Calculated properties

- Li4AgH3 (space group R-3m, no. 166): DFT-r2SCAN least plasma energy over polarisations 1.16 eV, share of sunlight that a flat surface absorbs 47 %, ratio of the second-greatest to the greatest of the three principal plasma energies 1
- Cd8Si25C25 (space group P3m1, no. 156), wavelength: 450, thickness: 10: DFT-PBEsol least plasma energy over polarisations 0.00 eV, ratio of the second-greatest to the greatest of the three principal plasma energies 1, reflectance at 450 nm 16 %, plasmonic quality −ε1/ε2 at 450 nm 0.00, lightness L* 71, redness a* -3
- IrO2 (space group P42/mnm), wavelength: 633, thickness: 200: DFT-PBEsol least plasma energy over polarisations 3.27 eV, reflectance at 633 nm 20 %, plasmonic quality −ε1/ε2 at 633 nm 0.00, lightness L* 48, redness a* 11, yellowness b* -13
- MgPdIn (space group F-43m), wavelength: 633, thickness: 10: DFT-PBEsol least plasma energy over polarisations 7.57 eV, ratio of the second-greatest to the greatest of the three principal plasma energies 1, reflectance at 633 nm 89 %, plasmonic quality −ε1/ε2 at 633 nm 3.85, lightness L* 94, redness a* -8
- RbYI3 (space group P6_3/m, no. 176): r2SCAN+rVV10 least plasma energy over polarisations 0.65 eV, share of sunlight that a flat surface absorbs 79 %
- KRh2P2 (space group I4/mmm, no. 139), wavelength: 633, thickness: 10: DFT-PBEsol least plasma energy over polarisations 1.34 eV, reflectance at 633 nm 34 %, plasmonic quality −ε1/ε2 at 633 nm 0.00, lightness L* 68, redness a* -3, yellowness b* -7
- AgO (space group P4_2/mmc, no. 131), wavelength: 633, thickness: 10: DFT-r2SCAN least plasma energy over polarisations 2.92 eV, width of the clear window above the lowest plasmon 0.38 eV, reflectance at 633 nm 10 %, plasmonic quality −ε1/ε2 at 633 nm 0.00, lightness L* 53, redness a* -9
- Hg2CdSbF6 (space group P-31m, no. 162): r2SCAN+rVV10 least plasma energy over polarisations 0.07 eV, share of sunlight that a flat surface absorbs 43 %, plasmonic quality −ε1/ε2 at 633 nm 1.88, reflectance at 633 nm 56 %
- CaNiZnSi (space group Cmcm, no. 63), wavelength: 633, thickness: 10: DFT-PBEsol least plasma energy over polarisations 5.18 eV, ratio of the second-greatest to the greatest of the three principal plasma energies 0.96, reflectance at 633 nm 64 %, plasmonic quality −ε1/ε2 at 633 nm 0.68, lightness L* 82, redness a* -2
- AgNb2S4 (space group P3m1, no. 156): DFT-r2SCAN least plasma energy over polarisations 0.49 eV, share of sunlight that a flat surface absorbs 66 %, plasmonic quality −ε1/ε2 at 633 nm 0.00, reflectance at 633 nm 31 %, transmittance of daylight through a film 10 nm thick 50 %
- SrMg7P (space group I4mm, no. 107), wavelength: 532, thickness: 10: DFT-PBEsol least plasma energy over polarisations 2.38 eV, ratio of the second-greatest to the greatest of the three principal plasma energies 1, reflectance at 532 nm 73 %, plasmonic quality −ε1/ε2 at 532 nm 1.31, lightness L* 89, redness a* 1
- HfCuSiP (space group P4/nmm), wavelength: 633, thickness: 10: DFT-r2SCAN least plasma energy over polarisations 2.13 eV, reflectance at 633 nm 46 %, plasmonic quality −ε1/ε2 at 633 nm 0.00, lightness L* 74, redness a* -3, yellowness b* 2
- Ba3Mg2Au2Te2 (space group R-3m), wavelength: 450, thickness: 10: r2SCAN+rVV10 least plasma energy over polarisations 0.17 eV, width of the clear window above the lowest plasmon 0.00 eV, reflectance at 450 nm 38 %, plasmonic quality −ε1/ε2 at 450 nm 0.16, lightness L* 70, redness a* -14
- CaNiN (space group P4/mmm, no. 123), wavelength: 633, thickness: 10: DFT-PBEsol least plasma energy over polarisations 1.74 eV, reflectance at 633 nm 50 %, plasmonic quality −ε1/ε2 at 633 nm 0.00, lightness L* 76, redness a* -4, yellowness b* 6
- Y3Si2 (space group P4/mbm, no. 127), wavelength: 633, thickness: 10: DFT-PBE least plasma energy over polarisations 2.35 eV, energy of the lowest plasmon 13.87 eV, plasmonic quality −ε1/ε2 at 633 nm 0.00, lightness L* 75, width of the hyperbolic range of photon energy 0.00 eV
- PaWBeB (space group P2_12_12_1, no. 19), wavelength: 633, thickness: 10: DFT-r2SCAN least plasma energy over polarisations 1.97 eV, reflectance at 633 nm 59 %, plasmonic quality −ε1/ε2 at 633 nm 0.04, lightness L* 81, redness a* -1, yellowness b* 3